Formula & System & Theory & Remark & Ti 2p binding energy shift with respect to the same atom without the defect [eV] \\
\hline
orthorhombic Hf$_{0.5}$Zr$_{0.5}$O$_2$ thin film between (111)-oriented TiN electrodes & Ti atom (bonded to 5 N at 2.07 to 2.14 Å; 2.2 Å from the defect's centre; 2.3 Å into the electrode from the electrode's outer plane that the polarization points away from) at an N vacancy (3.5 Å into the electrode from the electrode's outer plane that the polarization points towards) in a stack & LAK ΔSCF on r2SCAN geometries & atoms' shifts narrowly missed their lab check; one small model of the interface; the stack's own moments are left out & -0.28 \\